First-principles data

DFT (r2SCAN) run on monoclinic Na2LiAlF6 (#14), at 300 K finished: median free path (heat carriers) = 12 nm, median speed (heat carriers) = 3.2 km/s, median lifetime (heat carriers) = 3.3 ps
r²SCAN + SOC run on V2MoO8 (C2/m) (remark: The undoped crystal's own electrons and holes change the coefficient by 10 μV/K or more up to 10²⁰ per cm³ at 300 K, up to 10²¹ at 600 K and up to 10²¹ at 900 K, and the second set's often at heavier doping and lower temperature too. Those values, of which some even have their sign reversed, hang on the gap, and on giving electrons and holes the same relaxation time. r2SCAN usually makes a gap too narrow. HSE06 gives these bands a gap of 0.82 eV) finished: undoped conductivity over relaxation time (third, 300 K) = 0.0033 ×10¹⁸ per Ω m s, undoped conductivity over relaxation time (third, 600 K) = 0.019 ×10¹⁸ per Ω m s, undoped conductivity over relaxation time (third, 900 K) = 0.044 ×10¹⁸ per Ω m s
DFT (r2SCAN) run on ZnPtF6 (R-3) finished: highest phonon frequency = 648 cm-1, highest longitudinal phonon frequency at gamma = 640 cm-1, mean phonon frequency = 299 cm-1, Debye temperature of the mean phonon frequency = 574 K, widest phonon gap = 184 cm-1, zero point energy = 55.7 meV/atom
DFT (r2SCAN) run on monoclinic Li3Y(BO3)2 (#14), at 600 K finished: cubic forces at classical thermal displacements percent of harmonic = 20, four phonon percent of heat carrying phonons scattering = 15, tunnelling percent of conductivity = 40
r²SCAN+rVV10 run on triclinic AgCu3In4Te8 (#1) (remark: without LO-TO splitting) finished: highest zone-center phonon = 180 cm⁻¹
r²SCAN+rVV10 run on monoclinic BaGeS2 (#14) (remark: without LO-TO splitting) finished: highest zone-center phonon = 328 cm⁻¹
HSE06 + SOC run on triclinic Mg(AsF6)2 (#2), holes (remark: The holes are so heavy that they may hop rather than move in bands, which the calculation assumes) finished: Seebeck coefficient at 900 K (doping 1e+18 per cm³) = 946 μV/K, Seebeck coefficient at 900 K (doping 1e+19 per cm³) = 748 μV/K, Seebeck coefficient at 900 K (doping 1e+20 per cm³) = 550 μV/K, Seebeck coefficient at 900 K (doping 1e+21 per cm³) = 351 μV/K
DFT (r2SCAN) run on tetragonal Hf2ZrNi4Bi4 (#121), at 300 K finished: frequency below which heat is carried in 100 nm grains (50%) = 54 cm-1, frequency below which heat is carried in 100 nm grains (90%) = 120 cm-1